Simulation summary

According to r²SCAN, Ti5Ge3O (space group P63/mcm, hexagonal) has an atomic volume of 14.1 Å³/atom.
At the r²SCAN level, SnAl5Sr4Ba (space group P-6m2, hexagonal) shows an atomic volume of 29.8 Å³/atom.
According to r²SCAN, Ga2Cu6Ca3 (space group Im-3m, cubic) has an atomic volume of 17.5 Å³/atom.
According to r²SCAN, GaAgNb4C2 (space group P-6m2, hexagonal) has an atomic volume of 14.8 Å³/atom.
According to r²SCAN, SnPd2BaSb (space group P21/m, monoclinic) has an atomic volume of 24.4 Å³/atom.
At the r²SCAN level, Ti5Ga2Sb2 (space group Cmce) shows an atomic volume of 18.2 Å³/atom.
At the r²SCAN level, Au3CuPt (space group C2/c, monoclinic) shows an atomic volume of 16.0 Å³/atom.
At the r2SCAN+rVV10 level, TlK2RbCl4 (space group P2/m, monoclinic) shows an atomic volume of 31.9 Å³/atom.
According to r2SCAN+rVV10, Sn2LaCsBr8 (space group P-1, triclinic) has an atomic volume of 37.6 Å³/atom.
At the r²SCAN level, Al3LuCaO7 (space group P21, monoclinic) shows an atomic volume of 12.2 Å³/atom.
At the r2SCAN+rVV10 level, TiRb2IBr5 (space group I4mm, tetragonal) shows an atomic volume of 32.9 Å³/atom.
At the r2SCAN+rVV10 level, BiY6As5 (space group C2/m, monoclinic) shows an atomic volume of 25.5 Å³/atom.
According to r²SCAN, Pt2LaCa (space group Fm-3m, cubic) has an atomic volume of 22.7 Å³/atom.
According to r2SCAN+rVV10, Ag2Cs3I7 (space group I4/mmm, tetragonal) has an atomic volume of 41.6 Å³/atom.
According to r²SCAN, Ca2Rh4GeP3 (space group P-4m2) has an atomic volume of 16.3 Å³/atom.
At the r²SCAN level, InPd6Ca (space group P-6m2, hexagonal) shows an atomic volume of 16.6 Å³/atom.
According to r²SCAN, Ba2Np2O7 (space group Imma) has an atomic volume of 17.1 Å³/atom.
At the r²SCAN level, Al8Fe4Y (space group I4/mmm, tetragonal) shows an atomic volume of 14.6 Å³/atom.
At the r²SCAN level, Nb5W2 (space group I4/mmm) shows an atomic volume of 17.3 Å³/atom.
According to r²SCAN, PdPbIO6 (space group C2, monoclinic) has an atomic volume of 14.5 Å³/atom.
According to r²SCAN, Pt9PdTi2 (space group P4/mmm, tetragonal) has an atomic volume of 15.1 Å³/atom.
At the r2SCAN+rVV10 level, AgSbTeSe (space group P4/mmm) shows an atomic volume of 25.4 Å³/atom.
According to r2SCAN+rVV10, Np2KCs3Se6 (space group C2/m, monoclinic) has an atomic volume of 34.5 Å³/atom.
According to r2SCAN+U, Ti8Gd7O26 (space group P1, triclinic) has an atomic volume of 13.0 Å³/atom.